DFT results

ordered Ba<sub>2</sub>Zn<sub>0.5</sub>Cd<sub>0.5</sub> (P4/nmm) / PET-MAD-S 1.6 (machine-learned potential) / formation energy -0.20 eV per atom
Cu<sub>4</sub>In<sub>4</sub>Se<sub>7</sub>S (Imm2) / DFT-r2SCAN / formation energy -0.57 eV per atom
FeCo<sub>2</sub>Ni (I-4m2) / DFT-HSE06 (remark: doubtful: it includes the strain energy of another functional's geometry) / formation energy -0.10 eV per atom
As4SeO7 (P-1) / r2SCAN+D4 (remark: doubtful: it includes the strain energy of another functional's geometry) / formation energy -1.09 eV per atom
Sr<sub>2</sub>SI<sub>2</sub> (P-3m1) / r2SCAN+D3(BJ) / formation energy -2.30 eV per atom
HfTiAg (I4mm) / DFT-HSE06 (remark: doubtful: it includes the strain energy of another functional's geometry) / formation energy -0.05 eV per atom
Ti<sub>8</sub>AgAuIn<sub>6</sub> (I4/mmm) / DFT-PBEsol / formation energy -0.22 eV per atom
PtWS<sub>4</sub> (R-3m) / RPA@r2SCAN / formation energy -0.50 eV per atom
Cd4 Ce1 La3 Pd8 (R3̄m) / MS-B86bl / formation energy -0.64 eV per atom
Nb<sub>3</sub>Mo<sub>2</sub>Al (P4/mmm) / DFT (LDA) (remark: doubtful: it includes the strain energy of another functional's geometry) / formation energy -0.15 eV per atom
Cr3Pt4 (I4/mmm) / r2SCAN-L / formation energy -0.06 eV per atom
USbSe (P4/nmm) / rVV10 / formation energy -0.87 eV per atom